DFT results

formula, space group, system, method, remark, result
pristine Co(0001), -, "reaction [C6H17N2Si]* + HfCl4 → Cl* + [C6H17N2Si]HfCl3* at a full inhibitor layer of bis(dimethylamino)dimethylsilane (bound by SiMe2(NMe2)2 → SiC6H17N2* + ½ H2; 0.7 per nm²), supercell area 1.47 nm², p_gas = 10 Pa", transition-state theory on optB88-vdW//r2SCAN+rVV10, "not checked against measurements; from a constrained structure, not a true saddle; other bonds change too; the product can fall back, so it assumes a further step that takes 1 s; with estimated vibrations", "log10(r_net / s⁻¹) per site at 150 °C, competing reactions neglected -7.7; log10(r_net / s⁻¹) per site at 250 °C, competing reactions neglected -5.7; log10(r_net / s⁻¹) per site at 350 °C, competing reactions neglected -4.6"
the Al vacancy on Lu-terminated C15 Al2Lu(100), -, "ideal cut, lowest-energy termination", r2SCAN + transition-state theory with r2SCAN vibrations, this method missed its lab check on pure metals' adatoms; its lowest form is Lu vacancy plus Lu on Al's site; uses lower magnetic states in which it wasn't relaxed; this ideal face wouldn't be stable in equilibrium, "log₁₀ D_defect (cm²/s, 300 °C, faster of two orthogonal surface axes) -14.7; log₁₀[δs Ds/(cm³ s⁻¹)] for surface mass transport at T = 100 °C along the faster of two perpendicular surface axes, stoichiometric bulk composition -34.0; log₁₀[δs Ds/(cm³ s⁻¹)] for surface mass transport at T = 300 °C along the faster of two perpendicular surface axes, stoichiometric bulk composition -25.6; log₁₀[δs Ds/(cm³ s⁻¹)] for surface mass transport at T = 400 °C along the faster of two perpendicular surface axes, stoichiometric bulk composition -23.3"
amorphous 4:1:1 indium-gallium-zinc oxide, -, "O atom (bonded to 2 Ga and 1 Zn at 1.85 to 1.99 Å), defect-free, melt-quenched sample 1", HSE06 on r2SCAN geometries, such values missed their lab check; a learned potential made the glass, oxygen-17 quadrupolar coupling C_Q 5.70 MHz
one Ga atom replacing one Si atom 4.4 Å under the Si-terminated (112) face of MoSi2 in its tetragonal form, -, -, r2SCAN+rVV10 on rescaled rev-vdW-DF2 geometries, the same calculation in rev-vdW-DF2 missed its lab check on pure metals, "substitution energy of Ga for Si (Ga referenced to gas-phase GaH3 minus 3/2 H2, Si to solid Si) -0.99 eV"
underdense amorphous InGaZnO4 of density 4.75 g/cm³, -, "O atom (bonded to 2 In, 1 Ga and 1 Zn; 2.79 Å from the defect) at an O vacancy holding one H (charge +1; as H on metal; the missing O was bonded to 2 In, 1 Ga and 1 Zn; nearest metals Ga at 2.0 Å, In at 2.0 Å, In at 2.5 Å, Zn at 2.8 Å and Zn at 3.5 Å)", LAK on r2SCAN geometries, "such values missed their lab check; a learned potential made the glass; the sign means little, as η is near 1", oxygen-17 quadrupolar coupling C_Q 3.22 MHz
"etch reaction in which HCl in water breaks the Zn-O bond of Zn(OH)(H2O)2-OSn(OH)3 (a cluster mimicking IGZO, ITO or another oxide of In, Ga, Zn or Sn)", -, "with 3 extra waters treated explicitly, 1 mol L⁻¹ preassembled etchant, metal first coordinates the incoming group", ωB97M-V/C-PCM//B3LYP-D4, "this method missed its lab check; includes the metal's uptake of water; the metal may hold too few waters; forms with a further bridge, which can be much lower, were left out", "free energy of the pre-reaction complex with respect to the isolated reactants at 25 °C -143.3 kJ/mol; activation free energy from the separated reactants to the first transition state (Zn–Cl bond formation) at 25 °C -129.6 kJ/mol; Gibbs free energy change from the separated reactants to the bond-intact intermediate bearing a new non-water ligand on the metal center at 25 °C -165.2 kJ/mol; relative free energy of TS2 at 25 °C (Zn-O cleavage, separated reactants taken as zero) -141.7 kJ/mol; Gibbs energy ΔG of the post-reactive complex relative to the reactants at infinite separation (25 °C) -154.7 kJ/mol"
4H-silicon carbide, No. 186, "Hf on the C site (HfC), 4H polytype, C(h) site, neutral, Hf relaxed off-site into an interstitial-vacancy-like configuration, defect concentration 1×10²⁰ cm⁻³", r2SCAN + T-matrix and Boltzmann transport, this method missed its lab check, "κL (⊥ c, 300 K) 100 W/m-K; lattice thermal conductivity along the c axis at 300 K 95.1 W/m-K"
baddeleyite-type hafnium oxide, -, "vacancy-vacancy pair (VO–VO), charge -3, spin 1/2, on the O site with 4 Hf at a mean 2.20 Å and the O site with 4 Hf at a mean 2.20 Å, about Ci symmetry, nucleus: Hf with 5 O at 2.09 to 2.38 Å, 3.17 Å from the atom with the most spin, mean of 2 alike", HSE06, -, net spin within the atom's Voronoi cell 0.116 electrons; PAW-sphere s spin population of the atom 0.002 electrons; Np↑ − Np↓ in the atom's PAW sphere 0.002 electrons; Nd↑ − Nd↓ in the atom's PAW sphere 0.066 electrons
"Si3N4 (amorphous, 4.3 NH2 + 4.3 NH per nm²)", -, "O atom (in C9H10O2Ru; bonded to C, and to Si of the surface) of reacted RuCpEt(CO)2 (inserted into a surface Si-N bond), θ = 0.86 nm⁻²", r2SCAN ΔSCF on r2SCAN+rVV10 geometries, "its lab check passed, but had no case like this; one small patch, and a learned potential made the glass; the surface is metastable, as it has a lower form; other products may be lower", O 1s XPS binding energy referred to the vacuum level of the surface before adsorption and calibrated to a single measured peak 536.00 eV
silicon, No. 227, "primary Si recoil, struck atom bonded to 4 Si, 24.8 eV transferred, single event, 144 atoms per cell, 0 K, initial momentum along [-1 0.03 0.54], 40° off the direction to a bonded atom, Si lying 3.7 Å downrange at a lateral offset of 1.1 Å", r2SCAN molecular dynamics, -, ΔE_pot at 3.47 fs (relative to the pristine crystal) 1.37 eV; ΔE_pot at 5.26 fs (relative to the pristine crystal) 2.99 eV; ΔE_pot at 8.09 fs (relative to the pristine crystal) 5.70 eV; ΔE_pot at 11.15 fs (relative to the pristine crystal) 6.64 eV; ΔE_pot at 16.53 fs (relative to the pristine crystal) 6.20 eV; ΔE_pot at 24.68 fs (relative to the pristine crystal) 10.87 eV
clean Ru(0001) vs. amorphous HfO2 with 6.7 OH/nm², -, "initial uptake of HfCl4 after the inhibitor N,N-dimethylaniline (100 Pa; a layer with a one-molecule gap in each cell wherever it stays), precursor gas at 10 Pa", transition-state theory on r2SCAN+rVV10 (no better than guessing on published processes), "this method missed its lab check on sticking probabilities; first steps on ideal surfaces, not a film's selectivity; one patch of a glass that a learned potential made; this approach missed its lab check on selectivity; uptake on HfO2 may be too high; uptake on Ru(0001) may be too high", log10 of the ratio of the uptake rate on Ru(0001) to that on HfO2 at 150 °C 0.0; log10 of the ratio of the uptake rate on Ru(0001) to that on HfO2 at 250 °C 0.0; log10 of the ratio of the uptake rate on Ru(0001) to that on HfO2 at 350 °C 0.0
α-cristobalite SiO2(101) with 4.9 single silanols per nm², -, "reaction O-SiHCl2* + H → O-SiCl2* + H2 (hydrogen abstraction by a radical; following O-H* + SiHCl3 → O-SiHCl2* + HCl; the grafted Si is bonded to one O of the surface), 1.63 nm² cell", RPBE//r2SCAN+rVV10, not checked against measurements; no other adsorption site was searched, reactant adsorption energy (negative if bound) 0.01 eV